Calculated properties

At the r2SCAN+rVV10 level, the etch step Cl(g) → Cl (on its neighbour Si), with the surface's C-Si (the named bond) parted (the first reaction of Cl• near the C-Si dimer bond of (*Si)2(*SiCl)CCl; C in place of the reacting Si atom) on dimer-reconstructed Si(100)-(2×1) surface with each dimer atom capped by one Cl (1.18 nm² supercell) (remark: its electronic state is in doubt) shows a length of the newly formed Si-Cl bond in the product of 2.04 angstrom. At the r2SCAN+rVV10 level, the etch step (*O)3Si(NH2) + HCl(g) → (*O)3SiCl + NH3(g) (HCl replacing NH2) on α-cristobalite SiO2(101) with 4.9 NH2 per nm² (1.63 nm² cell) (remark: the surface is metastable, as it has a lower form) shows a length of the newly formed Si–Cl bond in the product of 2.05 angstrom.